Calculated properties

crystal & space group & case & experimental value & theory & remark & result \\
\hline
BaCo2Si2 & Pnma & - & - & r2SCAN & - & modulus of rigidity 24 GPa; modulus of elasticity in tension 64 GPa \\
Ag2Ta3S6 & P63/mmc & - & - & r2SCAN & - & density 7.43 g cm⁻³; formation energy ΔE_cp relative to the most competing phases 14 meV per atom; cohesive energy (E_coh) 5.29 eV per atom; N(E_F) 0.27 per eV per atom \\
K2BiPaO6 & P4/mmm & neutral oxygen monovacancy (VO), O-rich regime & - & r2SCAN & - & energy of formation 1.61 eV \\
GdIn3Ga8F36 & P321 & - & - & HSE06 & - & computed band gap E_g 7.09 eV \\
Rh2Cu2Zn2Ge & I4/mmm & - & - & r2SCAN+rVV10 & - & modulus of rigidity 68 GPa; modulus of elasticity in tension 181 GPa \\
Zn16PbSn7Si8P32 & P-4 & - & - & r2SCAN, without spin-orbit coupling, at 300 K & - & electron effective mass for density of states calculations 0.32 m_e; m*_DOS,h 1.12 m_e \\
Al4BiSb3 & I-42m & - & - & HSE06 & - & computed smallest direct gap 1.62 eV; computed band gap with SOC 1.21 eV \\
B3PS3 & C2221 & - & - & r2SCAN & - & compression modulus 111 GPa \\
LaNi4Ir & Cmmm & - & - & r2SCAN & - & largest site-resolved magnetic moment 0.50 μB; saturation magnetic polarisation J_s 0.22 T; spin polarization ratio at the Fermi energy (absolute value) 23 %; lowest energy among non-FM spin configurations, referenced to FM 6 meV per magnetic atom \\
CaMgB4 & Cmmm & - & - & r2SCAN & - & modulus of rigidity 121 GPa; modulus of elasticity in tension 277 GPa \\
In3Zr9N10 & R-3m & - & - & r2SCAN & - & average volume per atom 14.1 A^3/atom \\
ScAsSe & P4/nmm & - & - & r2SCAN & - & density 5.62 g cm⁻³; formation energy ΔE_cp relative to the most competing phases 64 meV per atom; cohesive energy (E_coh) 4.53 eV per atom; N(E_F) 0.14 per eV per atom \\
LiCu3Sn2O6 & C2/m & - & - & the study of doping limits (r2SCAN, against HSE06's band edges) & - & E_C − E_F at the n-type doping limit 0.19 eV \\
Ba2YAgO3Te & P-421m & - & - & SCAN & - & magnetic moment 0.00 μB/atom \\
La6Ac2O10NF & P2/m & - & - & r2SCAN & - & E_form -3.48 eV per atom \\
Sr9Lu3ScGa2O18 & P-3c1 & - & - & r2SCAN & - & average volume per atom 14.2 A^3/atom \\
Al2W3N6 & P6322 & - & - & r2SCAN & - & density 10.73 g cm⁻³; cohesive energy (E_coh) 6.40 eV per atom \\
LiBC(0001) & P63/mmc & slab: large & - & the study of adsorption in HSE06 (starting from r2SCAN's structures) & - & HSE06 adsorption energy of H 0.39 eV \\
Zn2Al & P-3m1 & - & - & r2SCAN+rVV10 & - & average volume per atom 14.8 A^3/atom \\
Y3O3(OH)Se(0001) & R-3m & - & - & r2SCAN+rVV10 & - & semilocal EA -0.10 eV; IE (semilocal DFT) 2.33 eV \\
Cs3InS3 & C2/m & - & - & HSE06 & - & computed smallest direct gap 3.49 eV \\
Ag2CuTaS4 & P-42m & - & - & HSE06 & - & E_form -0.67 eV per atom \\
RbAcS2(10-14) & R-3m & - & - & r2SCAN+rVV10 & - & valence band maximum below the vacuum level 4.67 eV \\
Sc6WN8 & Fm-3m & interstitial helium atom (He_i) & - & r2SCAN & - & binding energy of an extra helium atom to the host lattice -0.60 eV; excess volume of the cell with one added He atom over the pristine cell 2.4 Å³; He-induced change in net cell magnetic moment (one atom added) 0.00 μB \\
Mo2N(20-21) & P63/mmc & - & Mo2N (phase not stated): work function 5.33 eV & r2SCAN & - & WF 4.56 eV \\
Rh2ZnTe(001) & P4/nmm & slab: large & - & RPBE & - & RPBE ΔE_ads(*H) -0.12 eV; OOH adsorption energy (RPBE) 4.76 eV; H adsorption energy minus OOH adsorption energy (RPBE) -4.88 eV \\
Ba2SrO(O2)2 & I4/mmm & - & - & r2SCAN & - & average volume per atom 17.0 A^3/atom \\
Rb3BiSe3 & R3m & - & - & r2SCAN+rVV10 & - & modulus of rigidity 7 GPa; modulus of elasticity in tension 18 GPa \\
AgAl23Sn12Te12 & P1 & gap: own, wavelength: 1550, thickness: 500 & - & r2SCAN with independent particles and HSEsol's gap, where absorption reaches 1 per μm & by direct transitions alone, 0.17 eV above the indirect gap & threshold energy hν for an absorption coefficient of 1 per micron 0.81 eV \\
Sr10Ca2Al14O32Te(130) & I-4 & - & - & r2SCAN & - & E_surf 1.14 J/m^2 \\
YHf2Au7 & Pmmn & - & - & r2SCAN & - & modulus of rigidity 40 GPa; modulus of elasticity in tension 108 GPa \\
WCo7 & P-6m2 & - & - & r2SCAN & - & compression modulus 231 GPa \\